First-principles data

hybrid DFT (HSE06) run on monoclinic HfO2, Lu on the Hf site, defect charge 0, electron spin 1/2, point symmetry ~C1 (remark: a lower, rearranged state exists) finished: total net spin on hafnium atoms = -0.03 electrons, total net spin on lutetium atoms = 0.00 electrons, total net spin on oxygen atoms = 1.04 electrons